Task: estimate the DD-PBE0 on HSE06 geometries result for a silicon-on-carbon antisite (SiC) in 4H-SiC (4H polytype, charge +1, spin 1/2, on the quasi-cubic site of C, about C1 symmetry, nucleus: Si with 4 Si at 2.16 to 2.22 Å, part of the defect and with the most spin) (remark: the isotropic part lacks core polarization).
Answer: ²⁹Si a_iso -4.26 MHz and ²⁹Si dipolar hyperfine coupling T (A∥ = a_iso + 2T) -40.5 MHz

Task: estimate the HSE06 on r²SCAN geometries result for the nearest metal to an H on metal at interstitial H (charge -1) in amorphous multicomponent oxide with In, Ga and Zn cations in a mole ratio of 2:1:1 (remark: such values missed their lab check, which had only other elements; a learned potential made the glass; some sites include a lasting rearrangement of the glass; most sites probably have a lower form).
Answer: mean abs(C_Q) of ¹¹⁵In over 10 sites where the atom is In 255 MHz, smallest absolute ¹¹⁵In quadrupole coupling constant C_Q among 10 sites where the atom is In 154 MHz, maximum magnitude of the ¹¹⁵In quadrupolar coupling constant C_Q over 10 In sites 416 MHz, 1σ width of the distribution of indium-115 quadrupolar coupling (C_Q) magnitudes over 10 In sites 77 MHz, size of the quadrupole coupling C_Q of ¹¹⁵In (mean over the 3 sites where it's bonded to 4 O and 1 H) 270 MHz and size of the quadrupole coupling C_Q of ¹¹⁵In (mean over the 6 sites where it's bonded to 5 O and 1 H) 256 MHz

Q: What does r²SCAN+rVV10 give for a loss peak (mostly the O-H stretch of hydrogen-bonded OH bonded to two Hf) in the infrared difference spectrum (after less before, reacting groups only, field normal to the surface, 20 cm-1 line width) of the step O-H* + SiMe3(NMe2) → O-SiMe3* + HNMe2 on hydroxylated monoclinic HfO2(001), with 7.6 bridging OH per nm² (1.1 nm² cell) (remark: not checked against measurements; the product may have lower forms)?
A: The IR int. loss (normalized per cell, height-matched single line) is 8.2 km/mol.

Q: What does LAK on r²SCAN geometries give for an O atom (bonded to 2 In and 1 Ga; 3.41 Å from the defect) at an O vacancy holding one H (charge +1; as H on metal; the missing O was bonded to 1 In, 1 Ga and 1 Zn; nearest metals Ga at 1.8 Å, Zn at 1.9 Å, In at 2.2 Å, Zn at 3.2 Å and Ga at 3.2 Å) in a-InGaZnO4 (cooling rate 270 K/ps) (remark: such values missed their lab check; a learned potential made the glass)?
A: The oxygen-17 quadrupolar coupling C_Q is 4.71 MHz.

Q: What does r²SCAN ΔSCF give for germanium incorporated on the silicon sublattice (GeSi) in β-Si3N4 (space group #176) (charge -2, atom: Ge with 3 N at 1.94 to 2.01 Å, part of the defect) (remark: such values missed their lab check)?
A: The Ge 2p binding energy minus that of germanium substituting for silicon in charge state 0 is -2.76 eV, the initial-state term of ΔEB(Ge 2p) (reference: Ge on the Si site, defect charge 0) is -2.66 eV and the final-state contribution to the Ge 2p core-level shift relative to Ge on the Si site in charge state 0 is -0.10 eV.

Task: estimate the optB88-vdW//rev-vdW-DF2 result for CH(ads) on CoSi2(110) with Co/Si termination (remark: the same calculation in rev-vdW-DF2 missed its lab check).
Answer: energy of formation from CH4(g) and H2(g) 1.07 eV

Task: estimate the ωB97M-V//r²SCAN+rVV10 result for SF6/freestanding 1L-MoS2 with V_S in the top S plane at a concentration of 1 per 16 sites of that plane (0.72 intact molecules per nm²) (remark: not checked against measurements).
Answer: E_slab+ads − E_slab − E_ads,free -0.32 eV

Task: estimate the RPBE//rev-vdW-DF2 result for atomic chlorine adsorbed as a layer on Al-terminated RuAl(100) (cell cross-section 1.07 nm^2) (remark: not checked against measurements; the surface itself rearranges; at best metastable in rev-vdW-DF2).
Answer: average formation energy per adsorbate at a coverage of 12.1 nm⁻², relative to gas-phase Cl2 -1.29 eV